DFT results

Formula & Case & Functional & Remark & Result \\
\hline
Ga interstitial near the amorphous Al2O3/amorphous InGaZn4O7 interface & depth 1.0 Å in amorphous InGaZn4O7 measured from interface 1, bonds to 5 O in the +3 charge state and to 3 O and 1 Zn in the +1 state & TASK & one site in one model; one charge is only metastable; includes a wider rearrangement of the stack; the defect moves or rebonds away from this site; the same calculation in HSE06 missed its lab check & (+3/+2) charge transition level above the VBM of amorphous InGaZn4O7 3.10 eV \\
Ga interstitial near the amorphous HfO2/amorphous InGaZn4O7 interface & z = 0.1 Å into a-HfO2 (z = 0 at interface 2), nearest bonded atoms 5 O at q = +3 and 5 O at q = +1 & TASK & one site in one model; a metastable level in HSE06; the same calculation in HSE06 missed its lab check & (+2/+1) charge transition level above the VBM of amorphous InGaZn4O7 1.41 eV \\